Computed values

Formula	Space group	System	Method	Remark	κ$_L$ ∥ a (within one 100 nm grain) [W m-1 K-1]	Lattice thermal conductivity κ$_L$ of an individual 100 nm crystallite along the b axis [W m-1 K-1]	κ$_L$ along c in a single 100 nm grain [W m-1 K-1]
AuSrO$_2$	#12	evaluated at temperature T = 300 K	r2SCAN	-	6.2	3.0	3.4
CsI$_2$Br	#62	evaluated at temperature T = 300 K	r2SCAN+rVV10	-	0.32	0.29	0.30
AgSr$_2$F$_8$	#71	evaluated at temperature T = 300 K	r2SCAN	-	1.5	1.7	1.2
VSr$_2$S$_4$	#34	evaluated at temperature T = 300 K	r2SCAN+rVV10	-	0.62	0.59	0.57
AlInMgS$_4$	#82	evaluated at temperature T = 600 K	r2SCAN	-	2.0	2.0	2.6
FeTeO$_3$F	#14	evaluated at temperature T = 600 K	r2SCAN+U	-	2.2	1.8	2.2
CeVO4	I41/amd	at 300 K	r2SCAN+U	-	4.7	4.7	6.6
MoWTeSeS$_2$	#156	evaluated at temperature T = 300 K	r2SCAN+rVV10	metallic, and in good metals electrons carry most of the heat; the lattice part leaves out scattering by electrons, so may be too high	26	26	0.22